Computed values

- solid Zr(C9H13)(C5H5)Cl2 (C9H13 has SMILES CCCCc1ccc[cH-]1), molecular crystal, space group Pna21, 4 formula units per primitive cell: r2SCAN+rVV10//rev-vdW-DF2 (remark: the same calculation in rev-vdW-DF2 missed its lab check on differences between like compounds) static energy of sublimation ΔE$_{sub}$, phonons and molecular vibrations excluded 131.0 kJ mol⁻¹, ΔH$_{subl}$ at 298 K (est., static energy less 2RT) 126.0 kJ mol⁻¹
- solid-state Hf(BH$_{4}$)$_{4}$, molecular crystal, SG P$\bar{4}$3m, 1 f.u./primitive cell, hypothetical structure modeled on the Zr analog: r2SCAN-D4//rev-vdW-DF2 (remark: the same calculation in rev-vdW-DF2 missed its lab check on differences between like compounds; the crystal has an imaginary mode) static energy of sublimation ΔE$_{sub}$, phonons and molecular vibrations excluded 45.4 kJ mol⁻¹, subl. enthalpy (298 K) 41.2 kJ mol⁻¹, ΔE$_{disp}$ (D4 part of the static sublimation energy) 33.0 kJ mol⁻¹
- solid Ga2(C10H22N2O2)(iPr)4 (C10H22N2O2 has SMILES CC(C)(C)N([O-])CCN([O-])C(C)(C)C), crystalline molecular solid, P21/c symmetry, primitive-cell Z = 4: rev-vdW-DF2 (remark: this method missed its lab check on differences between like compounds; this functional's sublimation energies depend on the pseudopotentials) static energy of sublimation ΔE$_{sub}$, phonons and molecular vibrations excluded 144.4 kJ mol⁻¹, ΔH$_{subl}$ at 298 K (est., static energy less 2RT) 139.4 kJ mol⁻¹, negative of the intermolecular contribution to the lattice energy (−U$_{inter}$) 152.3 kJ mol⁻¹, conformational energy change from the in-crystal to the relaxed gas-phase geometry -7.9 kJ mol⁻¹
- solid AsI3, molecular crystal, space group R-3, 2 formula units per primitive cell: r2SCAN-D4//rev-vdW-DF2 (remark: the same calculation in rev-vdW-DF2 missed its lab check on differences between like compounds; the crystal's bond lengths may be wrong, to judge by measurements; the molecule's bonding changes as it leaves the crystal) static energy of sublimation ΔE$_{sub}$, phonons and molecular vibrations excluded 80.5 kJ mol⁻¹, subl. enthalpy (298 K) 75.7 kJ mol⁻¹, ΔE$_{disp}$ (D4 part of the static sublimation energy) 42.1 kJ mol⁻¹